L10 NiCo
functional: r2SCAN
square root of the per-axis mean-square displacement (MSD) of Co at 0 K: 0.039 Å
square root of the per-axis mean-square displacement (MSD) of Ni at 0 K: 0.039 Å

Ba3BPS7 (space group Pnma)
functional: r2SCAN+rVV10
square root of the per-axis mean-square displacement (MSD) of Ba at 298 K: 0.116 Å
square root of the per-axis mean-square displacement (MSD) of B at 298 K: 0.108 Å
square root of the per-axis mean-square displacement (MSD) of P at 298 K: 0.100 Å
square root of the per-axis mean-square displacement (MSD) of S at 298 K: 0.124 Å